Computed values

Q: What does r²SCAN+U+rVV10 give for SnVF4 (Pna21) (remark: the magnetic order is undecided)?
A: The net magnetic moment μ is 0.50 μB/atom.

Q: What does PBEsol give for m-LaNbO4?
A: The shear modulus is 53 GPa and the Young modulus is 140 GPa.

Q: What does r2SCAN give for BaLa2Se4 (I-42d)?
A: The ρ_calc is 6.02 g/cm3, the energy relative to the most stable decomposition products is 14 meV per atom and the crystal binding energy relative to isolated atoms is 5.22 eV atom⁻¹.

Q: What does r2SCAN give for the (10-11) face of ZrGeSiO6 (P312)?
A: The γ_surf is 1.36 J/m².

Task: estimate the r²SCAN+U result for Fe3SnO5F3 (Pm).
Answer: spin-spiral energy gain over the lowest collinear state 7.6 meV per magnetic atom, spin-spiral twist rate q 305 ° per nm, modulation period of the spiral spin structure 12 Å and angle away from parallel or antiparallel alignment for the spiral's nearest rotating spins 86 degrees

Task: estimate the r2SCAN result for ErFe3N4 (P21) (remark: 4f moments left out).
Answer: net magnetic moment μ 0.00 μB/atom

Task: estimate the r2SCAN result for CrHf3N5 (Cmcm).
Answer: ρ_calc 10.86 g/cm3, energy relative to the most stable decomposition products 7 meV per atom and crystal binding energy relative to isolated atoms 6.81 eV atom⁻¹

Q: What does r2SCAN give for Sr3RuSb3 (P3m1)?
A: The E_f is -0.92 eV atom⁻¹.

Task: estimate the r2SCAN result for NbMn2C2 (R-3m).
Answer: mean atomic volume 10.9 Å^3/atom

Q: What does r2SCAN give for the (10-10) face of ScNi3H (P63/mmc) (NM calculation)?
A: The work function Φ is 4.69 eV.

Q: What does r²SCAN+U give for Ni7Fe22O40 (P-1)?
A: The computed bandgap is 1.71 eV.

Q: What does r2SCAN give for Ti5Si2O (P21/m) (remark: the magnetic order is undecided)?
A: The net magnetic moment μ is 0.00 μB/atom.